formula & theory & shortest Cu-Al distance (adsorbate Cu, surface Al) [Å] & minimum Cu(ads)-Cu(surf) bond distance [Å] & shortest C-Al distance (adsorbate C, surface Al) [Å] & Cu–C bond length in the adsorbate [Å] & maximum C-H bond length within the adsorbate [Å] \\
\hline
Cu(CH3) adsorbed on Al/Cu-terminated θ-CuAl2(101) & rev-vdW-DF2 & 2.40 & 2.53 & 2.07 & 2.29 & 1.12 \\